Computed values

Ba₃WO₆ in No. 225 / r²SCAN (remark: doubtful) / hole eff. mass (directional harmonic avg.): 2.564 m0
BiAlCl6 in R-3 / HSE / calculated Eg (direct): 4.467 eV / median photon energy of the optical transitions: 7.757 eV
CaSr₃Pd in No. 107 / r²SCAN / elastic stiffness coefficient c33: 23.68 GPa / elastic stiffness coefficient c44: 10.29 GPa / Poisson's ratio (Hill): 0.236 / longitudinal wave velocity of the polycrystalline aggregate: 3.211 km/s / vt (polycrystal): 1.888 km/s / ΘD (elastic): 176.5 K
NaGaCl3Br in P1, on the lattice of AgGaCl3Br / r²SCAN / calculated bandgap: 4.80 eV
Li2MgSiS4 in I-4, -1% biaxial strain in the (001) plane / GGA-PBEsol / strain energy Es: 0.521 meV per atom / mean in-plane stress σ∥ (positive = tensile): -0.380 GPa
Al₅GaN₅As in No. 1, +2.4% biaxial strain parallel to (001), zero out-of-plane strain / HSE / calculated bandgap: 1.63 eV
In₂AlBN₄ in No. 38 / HSE / calculated Eg (direct): 1.667 eV / median photon energy of the optical transitions: 7.423 eV
Nb4Ru4CN3 in P-1 / r²SCAN / heat of formation: -0.62 eV per atom